DFT results

1. Ce1 Cu1 Pb1 (P6₃/mmc): HSE06 density of states within about 0.2 eV of the Fermi energy 0.166 states/eV per atom, degree of spin polarisation around EF 39.07 %, largest on-site spin moment 1.026 μ_B
2. Ni2 O5 Sr3 (Immm): r2SCAN density of states within about 0.2 eV of the Fermi energy 0.238 states/eV per atom, degree of spin polarisation around EF -39.27 %, largest on-site spin moment 0.388 μ_B
3. Au5Sn (R32), +1.5% biaxial strain in the (0001) plane: PBEsol (remark: doubtful: the k-mesh, or the interpolation on it, may be too coarse) density of states within about 0.2 eV of the Fermi energy 0.304 states/eV per atom, total energy per atom referenced to zero strain 4.194 meV atom⁻¹
4. La5Sn4 (C2/m): HSE06 density of states within about 0.2 eV of the Fermi energy 0.531 states/eV per atom
5. C5 Mo2 W1 Zr2 (R3m), same cell size and shape as WTi₂Mo₂C₅: vdW-DF-cx density of states within about 0.2 eV of the Fermi energy 0.490 states/eV per atom
6. N1 O1 Zr3 (R3̄): PBEsol density of states within about 0.2 eV of the Fermi energy 0.492 states/eV per atom
7. TaRuCoNi (Pmmm): AM05 density of states within about 0.2 eV of the Fermi energy 0.934 states/eV per atom, ⟨vF⟩ 2.853 10⁵ m/s, degree of spin polarisation around EF -0.48 %, largest on-site spin moment 0.599 μ_B
8. Ag1 Pt2 Sc3 (P4/mmm): r2SCAN density of states within about 0.2 eV of the Fermi energy 0.594 states/eV per atom, modulus of rigidity (Hill average) 43.22 GPa, aggregate Young's modulus Y (VRH) 115.8 GPa, elastic constant C11 173.2 GPa, elastic constant C12 104.3 GPa, elastic constant C13 92.08 GPa